First-principles data

When the product complex of the gas-phase protolysis Rh(acac)3 + HI → Rh(acac)2I + Hacac (singlet; Hacac: acetylacetone (enol), acac: acetylacetonate) is calculated with ωB97X-D3(BJ), the H–O separation for the bond created by the reaction is 0.99 angstrom and the Mayer bond order of the new H–O bond made by the reaction is 0.90. We ran ωB97X-D3(BJ) on an intermediate of the gas-phase reaction Al(CH3CH(CH3)O)(CH3)2 + SiH(OSiH3)3 → Al(Si(OSiH3)3)(CH3)2 + CH3CH(CH3)OH (singlet, whose only reacting bonds are the old Al-O and the new H-O; second reactant: a molecular model of a hydride; surface modeled: silica) and found that its H–O separation for the bond created by the reaction is 1.02 angstrom and its Mayer bond order of the new H–O bond made by the reaction is 0.76. When the product complex of the gas-phase reaction Si(CH3)3(OCH3) + Si(NH2)4 → Si(CH3)3(NHSi(NH2)3) + CH3OH (singlet; second reactant: a molecular model of an amino group; surface modeled: silicon nitride) is calculated with ωB97X-D3(BJ), the H–O separation for the bond created by the reaction is 0.98 angstrom and the Mayer bond order of the new H–O bond made by the reaction is 0.94. When the reactant complex of the gas-phase reaction CH3C(O)OH + SiF(OSiH3)3 → HF + Si(OSiH3)3(OC(O)(CH3)) (singlet; second reactant: a molecular model of a fluoride; surface modeled: silica) is calculated with ωB97X-D3(BJ), the H-O bond length (bond that breaks during the reaction) is 0.98 angstrom, the H-O MBO (bond broken on reaction) is 0.94, the Si-F bond length (bond that breaks during the reaction) is 1.61 angstrom, the Si-F MBO (bond broken on reaction) is 1.04, the H–F separation for the bond created by the reaction is 1.85 angstrom and the Mayer bond order of the new H–F bond made by the reaction is 0.05. When the reactant complex of the gas-phase reaction Hf(CH3O)(MeCp)2(CH3) + HOSiH2OSiH2OH → Hf(OSiH2OSiH2OH)(MeCp)2(CH3) + CH3OH (singlet; second reactant: a molecular model of a pair of neighbouring silanols; surface modeled: silica) is calculated with ωB97X-D3(BJ), the H–O separation for the bond created by the reaction is 1.79 angstrom and the Mayer bond order of the new H–O bond made by the reaction is 0.07. When the reactant complex of the gas-phase reaction Al(CH3CH(CH3)O)(CH3)2 + Si(OOH)(OSiH3)3 → Al(OOSi(OSiH3)3)(CH3)2 + CH3CH(CH3)OH (singlet; second reactant: a molecular model of a hydroperoxide; surface modeled: silica) is calculated with ωB97X-D3(BJ), the H–O separation for the bond created by the reaction is 1.60 angstrom and the Mayer bond order of the new H–O bond made by the reaction is 0.14. We ran ωB97X-V on the transition state of the gas-phase reaction MoOCl4 + HOSiH2OSiH2OH → Mo(OSiH2OSiH2OH)(OH)Cl4 (singlet path; second reactant: a molecular model of a pair of neighbouring silanols; surface modeled: silica) and found that its interatomic distance R(H-O) of the cleaving bond is 1.35 angstrom, its Mayer bond index of the breaking H···O bond is 0.27, its bond-forming Mo···O distance is 2.06 angstrom, its forming-bond Mo-O Mayer BO is 0.63, its bond-forming H···O distance is 1.12 angstrom and its forming-bond H-O Mayer BO is 0.61. We ran ωB97X-D3(BJ) on the product-side complex on the gas-phase pathway from Si(OCH3)3(CH2CH2CH3) + HOSiH2OSiH2OH to Si(OCH3)2(CH2CH2CH3)(OSiH2OSiH2OH) + CH3OH (singlet; second reactant: a molecular model of a pair of neighbouring silanols; surface modeled: silica) and found that its H–O separation for the bond created by the reaction is 0.98 angstrom and its Mayer bond order of the new H–O bond made by the reaction is 0.94. When the gas-phase reaction Hf(MeCp)2(CH3)2 + B(OH)(OSiH3)2 → Hf(OB(OSiH3)2)(MeCp)(CH3)2 + MeCpH (second reactant: a molecular model of boron's hydroxyl; surface modeled: silica; MeCpH: 1-methylcyclopentadiene) is calculated with ωB97X-D3(BJ), the H–O bond length (reacting bond, second reactant) is 0.96 angstrom and the Mayer's bond order for the reacting hydrogen-oxygen bond in the second-listed reactant is 0.91. When the transition state of the gas-phase reaction CH3C(O)OH + SiF(OSiH3)3 → HF + Si(OSiH3)3(OC(O)(CH3)) (singlet path; second reactant: a molecular model of a fluoride; surface modeled: silica) is calculated with ωB97X-D3(BJ), the interatomic distance R(H-O) of the cleaving bond is 1.18 angstrom, the Mayer bond index of the breaking H···O bond is 0.54, the interatomic distance R(Si-F) of the cleaving bond is 2.01 angstrom, the Mayer bond index of the breaking Si···F bond is 0.50, the bond-forming H···F distance is 1.15 angstrom and the forming-bond H-F Mayer BO is 0.48. When the transition state of the gas-phase reaction MoO2Br2 + B(OH)(OSiH3)2 → MoO(OB(OSiH3)2)(OH)Br2 (singlet path; second reactant: a molecular model of boron's hydroxyl; surface modeled: silica) is calculated with ωB97X-D3(BJ), the interatomic distance R(H-O) of the cleaving bond is 1.31 angstrom, the Mayer bond index of the breaking H···O bond is 0.29, the bond-forming Mo···O distance is 2.21 angstrom, the forming-bond Mo-O Mayer BO is 0.38, the bond-forming H···O distance is 1.14 angstrom and the forming-bond H-O Mayer BO is 0.60. When the gas-phase reaction Hf(CH3O)3Cp + HOSiH2OSiH2OH → Hf(OSiH2OSiH2OH)(CH3O)2Cp + CH3OH (second reactant: a molecular model of a pair of neighbouring silanols; surface modeled: silica) is calculated with ωB97X-D3(BJ), the new H–O bond length in the second product is 0.96 angstrom and the Mayer bond order of the new H-O bond in the second product is 0.98. When the reactant complex of the gas-phase reaction Si(CH3)3(OCH3) + SiF(OH)(OSiH3)2 → Si(CH3)3(OSiF(OSiH3)2) + CH3OH (singlet; second reactant: a molecular model of a silanol beside a fluoride; surface modeled: silica) is calculated with ωB97X-D3(BJ), the H–O separation for the bond created by the reaction is 1.75 angstrom and the Mayer bond order of the new H–O bond made by the reaction is 0.07. When the reactant complex of the gas-phase reaction Hf(CH3O)3Cp + SiF(OH)(OSiH3)2 → Hf(OSiF(OSiH3)2)(CH3O)2Cp + CH3OH (singlet; second reactant: a molecular model of a silanol beside a fluoride; surface modeled: silica) is calculated with ωB97X-D3(BJ), the H–O separation for the bond created by the reaction is 1.79 angstrom and the Mayer bond order of the new H–O bond made by the reaction is 0.07. We ran ωB97X-D3(BJ) on the reactant complex of the gas-phase protolysis Al(CH3CH(CH3)O)(CH3)2 + N2H4 → Al(NH2NH)(CH3)2 + CH3CH(CH3)OH (singlet spin state) and found that its H–O separation for the bond created by the reaction is 2.12 angstrom and its Mayer bond order of the new H–O bond made by the reaction is 0.05. When the transition state of the gas-phase silylation Rh(acac)(cod) + SiH4 → Rh(SiH3)(cod) + Hacac (singlet path, step 1 of 2; Hacac: acetylacetone (enol), acac: acetylacetonate, cod: 1,5-cyclooctadiene) is calculated with ωB97X-D3(BJ), the H–O separation for the bond created by the reaction is 2.60 angstrom and the Mayer bond order of the new H–O bond made by the reaction is 0.00. When the transition state of the gas-phase reaction Ru(cymene) + Si(OH)(NH2)3 → RuH(OSi(NH2)3)(cymene) (singlet path; second reactant: a molecular model of a silanol on nitride; surface modeled: silicon nitride; cymene: p-cymene) is calculated with ωB97X-D3(BJ) (remark: another of the model's groups binds in the highest saddle, which may lie too low), the interatomic distance R(H-O) of the cleaving bond is 1.19 angstrom, the Mayer bond index of the breaking H···O bond is 0.48, the bond-forming Ru···H distance is 1.73 angstrom, the forming-bond Ru-H Mayer BO is 0.48, the bond-forming Ru···O distance is 2.25 angstrom and the forming-bond Ru-O Mayer BO is 0.28. When the gas-phase reaction CH3C(O)OH + Si(O)(OSiH3)2 → Si(OH)(OSiH3)2(OC(O)(CH3)) (second reactant: a molecular model of a silanone, which is an Si=O; surface modeled: silica) is calculated with ωB97X-D3(BJ), the bond length r(H–O) (reactant 1, reacting bond) is 0.97 angstrom and the Mayer's bond order for the reacting hydrogen-oxygen bond in the first-listed reactant is 0.95. We ran ωB97X-D3(BJ) on the reactant complex of the gas-phase reaction Si(OCH3)3(CH2CH2CH3) + SiH3OH → Si(OCH3)2(OSiH3)(CH2CH2CH3) + CH3OH (singlet; second reactant: a molecular model of a lone silanol, in its smallest model; surface modeled: silica) and found that its H–O separation for the bond created by the reaction is 1.86 angstrom and its Mayer bond order of the new H–O bond made by the reaction is 0.04. We ran ωB97X-D3(BJ) on the product complex of the gas-phase silylation Rh(hfac)(CO)2 + SiH4 → Rh(SiH3)(CO)2 + Hhfac (singlet; Hhfac: hexafluoroacetylacetone (enol), hfac: hexafluoroacetylacetonate) and found that its H–O separation for the bond created by the reaction is 0.99 angstrom and its Mayer bond order of the new H–O bond made by the reaction is 0.88. We ran ωB97X-D3(BJ) on the transition state of the gas-phase protolysis Pt(acac)2 + HCl → Pt(acac)Cl + Hacac (singlet path; Hacac: acetylacetone (enol), acac: acetylacetonate) and found that its bond-forming H···O distance is 1.13 angstrom and its forming-bond H-O Mayer BO is 0.52. We ran ωB97X-D3(BJ) on the transition-state structure for vapor-phase formation of H2 and Si(OSiH3)3(OCH2CH3) from CH3CH2OH and SiH(OSiH3)3 (singlet path; second reactant: a molecular model of a hydride; surface modeled: silica) and found that its interatomic distance R(H-O) of the cleaving bond is 1.09 angstrom, its Mayer bond index of the breaking H···O bond is 0.56, its interatomic distance R(Si-H) of the cleaving bond is 1.86 angstrom, its Mayer bond index of the breaking Si···H bond is 0.45, its H···H distance (forming bond) is 1.21 angstrom and its Mayer bond order of the nascent H–H bond is 0.34. We ran ωB97X-D3(BJ) on an intermediate of the gas-phase silylation Rh(C2H4)2(acac) + SiH4 → Rh(C2H4)2(SiH3) + Hacac (singlet, whose only reacting bonds are the old Rh-O and the new Rh-Si; Hacac: acetylacetone (enol), acac: acetylacetonate) and found that its H–O separation for the bond created by the reaction is 2.45 angstrom and its Mayer bond order of the new H–O bond made by the reaction is 0.00. We ran ωB97X-D3(BJ) on the transition-state structure for the Si(CH3)3(OSi(OH)(OSiH3)2) + CH3OH channel of the gas-phase Si(CH3)3(OCH3) + Si(OH)2(OSiH3)2 reaction (singlet path; second reactant: a molecular model of a geminal silanol; surface modeled: silica) and found that its bond-forming H···O distance is 1.03 angstrom and its forming-bond H-O Mayer BO is 0.74. We ran ωB97X-D3(BJ) on the product complex of the gas-phase reaction Al(CH3CH(CH3)O)(CH3)2 + Si(OOH)(OSiH3)3 → Al(OOSi(OSiH3)3)(CH3)2 + CH3CH(CH3)OH (singlet; second reactant: a molecular model of a hydroperoxide; surface modeled: silica) and found that its H–O separation for the bond created by the reaction is 0.98 angstrom and its Mayer bond order of the new H–O bond made by the reaction is 0.89. When the gas-phase complex formed between CH3C(O)OH and cyclic OSiH2OSiH2OSiH2OSiH2 before they react to yield CH3C(O)OSiH2OSiH2OSiH2OSiH2OH (singlet; second reactant: a molecular model of a siloxane ring of four Si; surface modeled: silica) is calculated with ωB97X-D3(BJ), the H-O bond length (bond that breaks during the reaction) is 0.98 angstrom, the H-O MBO (bond broken on reaction) is 0.92, the Si-O bond length (bond that breaks during the reaction) is 1.66 angstrom, the Si-O MBO (bond broken on reaction) is 1.02, the H–O separation for the bond created by the reaction is 1.87 angstrom and the Mayer bond order of the new H–O bond made by the reaction is 0.06. When the reactant complex of the gas-phase reaction CH3C(O)OH + Si(OCH3)(OSiH3)3 → Si(OH)(OSiH3)3 + CH3OC(CH3)O (singlet; second reactant: a molecular model of a methoxy group; surface modeled: silica) is calculated with ωB97X-D3(BJ), the H-O bond length (bond that breaks during the reaction) is 0.99 angstrom, the H-O MBO (bond broken on reaction) is 0.92, the C-O bond length (bond that breaks during the reaction) is 1.43 angstrom, the C-O MBO (bond broken on reaction) is 0.86, the H–O separation for the bond created by the reaction is 1.71 angstrom and the Mayer bond order of the new H–O bond made by the reaction is 0.08. When the gas-phase reaction RhCl3 + CH3OH → Rh(CH3O)Cl2 + HCl is calculated with ωB97X-D3(BJ), the H–O bond length (reacting bond, second reactant) is 0.96 angstrom and the Mayer's bond order for the reacting hydrogen-oxygen bond in the second-listed reactant is 0.98. When the product complex of the gas-phase protolysis Pt(acac)2 + HCl → Pt(acac)Cl + Hacac (singlet; Hacac: acetylacetone (enol), acac: acetylacetonate) is calculated with ωB97X-D3(BJ), the H–O separation for the bond created by the reaction is 1.00 angstrom and the Mayer bond order of the new H–O bond made by the reaction is 0.86. We ran ωB97X-V on the transition state of the gas-phase protolysis Ni(acac)2 + HCl → Ni(acac)Cl + Hacac (triplet path; Hacac: acetylacetone (enol), acac: acetylacetonate) and found that its bond-forming H···O distance is 1.26 angstrom and its forming-bond H-O Mayer BO is 0.35. We ran ωB97X-D3(BJ) on the gas-phase reaction H2O + Si(OCH3)(OSiH3)3 → Si(OH)(OSiH3)3 + CH3OH (second reactant: a molecular model of a methoxy group; surface modeled: silica) and found that its d(H–O) of the new bond in the first product is 0.96 angstrom, its Mayer bond order (MBO) of the newly formed H–O bond in the first product is 0.93, its new C–O bond length in the second product is 1.42 angstrom, its Mayer bond order of the new C-O bond in the second product is 0.97 and its Hirshfeld atomic charge of C in the second reaction product is -0.04 e. When the transition state of the gas-phase reaction CoCp(CO) + HOSiH2OSiH2OH → CoH(OSiH2OSiH2OH)Cp(CO) (triplet path; second reactant: a molecular model of a pair of neighbouring silanols; surface modeled: silica) is calculated with ωB97X-D3(BJ), the interatomic distance R(H-O) of the cleaving bond is 1.66 angstrom, the Mayer bond index of the breaking H···O bond is 0.11, the bond-forming Co···H distance is 1.46 angstrom, the forming-bond Co-H Mayer BO is 0.70, the bond-forming Co···O distance is 2.06 angstrom and the forming-bond Co-O Mayer BO is 0.51.